Task: estimate the r2SCAN+SOC result for p-type carriers in lanthanum calcium oxyborate in Cm.
Answer: Seebeck coefficient S at T = 300 K and doping concentration 1e+18 cm⁻³ 607 uV/K, Seebeck coefficient S at T = 300 K and doping concentration 1e+19 cm⁻³ 409 uV/K, Seebeck coefficient S at T = 300 K and doping concentration 1e+20 cm⁻³ 218 uV/K and Seebeck coefficient S at T = 300 K and doping concentration 1e+21 cm⁻³ 69 uV/K

Task: estimate the r2SCAN+SOC result for p-type carriers in HP3-silicon disulfide.
Answer: Seebeck coefficient S at T = 300 K and doping concentration 1e+18 cm⁻³ 638 uV/K, Seebeck coefficient S at T = 300 K and doping concentration 1e+19 cm⁻³ 441 uV/K, Seebeck coefficient S at T = 300 K and doping concentration 1e+20 cm⁻³ 251 uV/K and Seebeck coefficient S at T = 300 K and doping concentration 1e+21 cm⁻³ 101 uV/K

Task: estimate the r2SCAN+SOC result for p-type carriers in jadeite (AlNaSi2O6) (remark: The holes are so heavy that they may hop rather than move in bands, which the calculation assumes).
Answer: Seebeck coefficient S at T = 300 K and doping concentration 1e+18 cm⁻³ 727 uV/K, Seebeck coefficient S at T = 300 K and doping concentration 1e+19 cm⁻³ 529 uV/K, Seebeck coefficient S at T = 300 K and doping concentration 1e+20 cm⁻³ 336 uV/K and Seebeck coefficient S at T = 300 K and doping concentration 1e+21 cm⁻³ 172 uV/K

Q: What does r2SCAN+SOC give for conduction-band electrons in GaAgTeSe in Cc (remark: The undoped crystal's own electrons and holes change the coefficient by 10 μV/K or more up to 10¹⁸ per cm³ at 900 K, and the second set's often at heavier doping and lower temperature too. Those values hang on the gap, and on giving electrons and holes the same relaxation time. r2SCAN usually makes a gap too narrow. HSE06 gives these bands a gap of 1.20 eV)?
A: The Seebeck coefficient S at T = 300 K and doping concentration 1e+18 cm⁻³ is -196 uV/K and the Seebeck coefficient S at T = 300 K and doping concentration 1e+19 cm⁻³ is -64 uV/K.